First-principles data

- Ti2WSi3Ge3 (space group C2): DFT (r2SCAN) mean Ge–neighbor distance (10 nearest neighbors) 2.699 angstrom, mean Si–neighbor distance (10 nearest neighbors) 2.697 angstrom
- W2MoSi5Ge (space group P1): DFT (PBE) mean Ge–neighbor distance (10 nearest neighbors) 2.663 angstrom
- W3Si2Ge4 (space group Fmm2): DFT (PBE) mean Ge–neighbor distance (10 nearest neighbors) 2.713 angstrom